{"compound": "Hf(NEtMe)4 adsorbed on fluorinated bixbyite In2O3(111), with 3.4 bridging F per nm²", "system": "coverage 0.56 per nm², intact", "method": "rev-vdW-DF2//r2SCAN+rVV10", "remark": "not checked against measurements; a bond of the surface opens", "energy of adsorption, negative when adsorption is favorable [eV]": -2.27}
{"compound": "amorphous In-Ga-Zn oxide (In:Ga:Zn = 5:1:6)", "system": "O atom (bonded to 1 In and 2 Ga; 3.16 Å from the defect) at an O vacancy (charge +2; the missing O was bonded to 2 In and 2 Zn; nearest metals Zn at 2.2 Å, In at 2.2 Å, Zn at 2.6 Å, In at 2.6 Å and Ga at 3.3 Å)", "method": "HSE06 on r2SCAN geometries", "remark": "such values missed their lab check; a learned potential made the glass", "¹⁷O QCC (C_Q) [MHz]": 6.17}
{"compound": "amorphous indium zinc oxide (2:1 In:Zn) with one O replaced by Cl", "method": "HISS", "remark": "a learned potential made the glass; not checked against measurements", "O vacancy filling energy standard deviation across sites (½Cl2 as the source, initial charge +2, final charge +1, Fermi energy at the CBM) [eV]": 1.18}
{"compound": "TiN", "space_group": "Fm-3m", "system": "cleavage through a sheet of Al on Ti sites in the (100) plane, 2.79 Al per nm² or 1 per 4 primitive cells of the plane, neutral cell, cut between atomic planes 2.12 Å apart, with Ti and N outermost on both sides", "method": "DFT-r2SCAN", "remark": "not checked against measurements", "change in unrelaxed cleavage energy per Al atom with respect to the pristine crystal [eV]": -0.04, "σ_max of the rigid traction–separation curve [GPa]": 32.0, "peak traction change Δσ_max/σ_max,0 relative to the pure crystal [%]": -0.3}